Simulation summary

formula, system, method, remark, exit angle of the reflected H (from the normal) [degrees], scattering angle of the reflected H (from its incident direction) [degrees]
"Si(100)-(2×1), with one H on each dimer atom", "one impact of a neutral 5 eV H atom, incident along the normal, aimed at a point 0.1 Å from the highest Si atom, on a line that passes 0.58 Å from H 1.4 Å above the top and 0.10 Å from Si at the top, slab at 0 K", r2SCAN molecular dynamics, "not checked against measurements; one trajectory, not a mean", 62, 118